Calculated properties

* Gd3GaS6 (Cmc21): derived from displacements and Berry phases for the dielectric response (r2SCAN) mean polar phonon frequency 173 cm⁻¹
* AgSn₂Te₃ (silver tin telluride) (Immm): r2SCAN meta-GGA crystallographic density D_x 6.90 g/cc, energy relative to competing phases 15 meV per atom, cohesive energy 2.90 eV atom⁻¹, total DOS at the Fermi energy 0.36 per eV per atom
* delafossite CuFeO2 (R-3m): r2SCAN+U with independent particles and r2SCAN+U's gap independent-particle electronic dielectric constant 6.75, absorption coefficient at 589 nm 9.93 per μm, maximum theoretical power conversion efficiency (PCE) of a solar absorber layer 30 nm thick 11.34 %
* Ca-Lu-Hg compound CaLuHg₆ (P6̄m2): Ziman's formula (on r2SCAN's electron-phonon coupling, with PBEsol's spin-orbit correction) relative temperature coefficient of the electron-phonon resistivity, d(ln ρ)/dT, at room temperature 0.337 % per K
* AgMg₂AlS₄ (silver magnesium aluminum sulfide) (Pmn2₁), (120) slab: r2SCAN+rVV10 surface energy γ 0.7 J/m2
* Tm₄Os₇Ge₆ (thulium osmium germanide) (Im3̄m): r2SCAN meta-GGA ρ(300 K) 113 μΩ cm
* RhNbO₄ (rhodium niobium oxide) (C2/m): r2SCAN meta-GGA κ_L along the highest-κ direction at room temperature (r2SCAN, BTE) 27.63 W m⁻¹ K⁻¹
* ordered In₀.₇₅Ga₀.₂₅P (I4̄2m): DD-r2SCANH with spin-orbit coupling energy by which the lowest direct gap exceeds the band gap with the DD-r2SCANH functional 0.00 eV
* CsSmMnSe₃ (cesium samarium manganese selenide) (Cmcm): r2SCAN meta-GGA elastic shear modulus 15 GPa, modulus of elasticity 37 GPa
* Y3GaN2 (P63/mmc): r2SCAN meta-GGA ΔE_f -1.4 eV atom⁻¹
* SmAg₃Se₃ (samarium silver selenide) (R3̄): r2SCAN meta-GGA mean atomic volume 24 Å³/atom
* LaSeF (P63/mmc), (11-24) surface: r2SCAN meta-GGA surface energy γ 0.7 J/m2